Simulation summary

At the r2SCAN+rVV10 level, a vacancy of Mo beside O on S's site in free-standing monolayer 2H-MoS2 (remark: a lower bound, as the guest's own compounds aren't counted; not checked against measurements) shows a formation energy when neutral (Mo-rich, with O from O2 gas) of 4.42 eV and a formation energy when neutral (S-rich, with O from O2 gas) of 3.03 eV.
At the r2SCAN+rVV10 level, Ru_W defect in a free-standing 2H-WSe$_2$ monolayer (remark: not checked against measurements) shows a formation energy when neutral (from hcp Ru and bcc W) of 2.01 eV.
According to rev-vdW-DF2, Cl_S in freestanding 1L WS$_2$ (2H phase, biaxial strain ε = −2%) (remark: a lower bound, as the guest's own compounds aren't counted; not checked against measurements) has a formation energy when neutral (W-rich, with Cl from Cl2 gas) of 0.30 eV and a formation energy when neutral (S-rich, with Cl from Cl2 gas) of 1.52 eV.